DFT results

| formula | system | theory | remark | E$_{ads}$ for reactive adsorption from the gas phase (negative if exothermic) [eV] |
|---|---|---|---|---|
| NF$_{3}$ on Ge(100)-(2×1) with each dimer atom capped by a single Cl | coverage 0.78 per nm², reacted: split into NF2 (on Ge) and F (on Ge), 1 F-N bond opened | rev-vdW-DF2//r²SCAN+rVV10 | not checked against measurements; other products may be lower | -1.22 |
| SiMe3Cl adsorbed on bare rutile SnO2(110) | coverage 0.78 per nm², reacted: split into SiC3H9 (on O) and Cl (on Sn), 1 Si-Cl bond opened | HSE06-D3//r²SCAN+rVV10 | not checked against measurements; depends on the slab's thickness; other products may be lower | -2.83 |
| SiH$_{2}$I$_{2}$ adsorbed on the clean m-ZrO$_{2}$($\bar{1}$11) surface | coverage 0.75 per nm², reacted: split into SiH2I (on O and Zr) and I (on Zr), 1 I-Si bond opened | r²SCAN+rVV10 | not checked against measurements; other products may be lower | -2.89 |
| TiCl$_{4}$ on fluorinated wurtzite ZnO(10$\bar{1}$0) with 11.9 F/nm² | coverage 0.75 per nm², reacted: split into TiCl3 (on F, O and Zn) and Cl (on Zn), 1 Ti-Cl bond opened | rev-vdW-DF2//r²SCAN+rVV10 | not checked against measurements; the surface is metastable, as it has a lower form; other products may be lower | -1.39 |
| HF on hydroxylated α-Al$_{2}$O$_{3}$(0001) (5.1 terminal OH, 5.1 bridging OH per nm²) | coverage 0.73 per nm², reacted: split into F (on Al) and OH2 (with OH from the surface, unbound), 1 F-H bond opened | ωB97M-V//r²SCAN+rVV10 | not checked against measurements; other products may be lower | -1.37 |
| BCl$_{3}$ adsorbed on the clean m-HfO$_{2}$(001) surface | coverage 0.95 per nm², reacted: split into BCl2 (on Hf and O) and Cl (on Hf), 1 B-Cl bond opened | ωB97M-V//r²SCAN+rVV10 | not checked against measurements; the surface is metastable, as it has a lower form; other products may be lower | -4.79 |
| Si$_{2}$H$_{6}$/Ir(111), clean surface | coverage 0.98 per nm², reacted: split into Si2H2 (on Ir) and 4 × H (on Ir), 4 Si-H bonds opened | r²SCAN+rVV10 | this method missed its lab check | -6.15 |
| AlMe2Cl adsorbed on bare NiSi(010), in the setting Pnma, whose b is the shortest axis | coverage 0.89 per nm², reacted: split into AlCH3Cl (on Ni and Si) and CH3 (on Si), 1 Al-C bond opened | r²SCAN+rVV10 | not checked against measurements; the thin slab distorts; counts from the monomer, though the vapour can be largely dimers; the surface is metastable, as it has a lower form; other products may be lower | -2.53 |
| HI/Mo(110), clean surface | coverage 0.89 per nm², reacted: split into I (on Mo) and H (on Mo), 1 I-H bond opened | r²SCAN+rVV10 | this method missed its lab check; other products may be lower | -3.69 |
| Si2H6 adsorbed on Si(100)-(2×1), with one OH and one H on each dimer, and every OH on the same side of the row | coverage 0.85 per nm², reacted: split into SiH3 (on Si) and SiOH4 (with OH from the surface, unbound), 1 Si-Si bond opened | ωB97M-V//r²SCAN+rVV10 | not checked against measurements; other products may be lower | -0.98 |
| acetone adsorbed on amorphous SiO2 with 4.1 OH per nm² | coverage 0.69 per nm², reacted: its O on 1 Si, 1 of its C on 1 O, inserted into a surface bond, and in the surface 1 Si-O bond opened | RPBE-D3//r²SCAN+rVV10 | the same calculation in r2SCAN+rVV10 missed its lab check; one small patch, and a learned potential made the glass; the surface is metastable, as it has a lower form; other products may be lower | -0.91 |
| adsorption system of HCOOH on hydroxylated Y$_{2}$O$_{3}$(111) (bixbyite), 3.1 bridging OH nm^-2 | coverage 0.52 per nm², reacted: split into CHO2 (on Y) and H (on O), 1 O-H bond opened | r²SCAN+rVV10 | not checked against measurements; other products may be lower | -2.77 |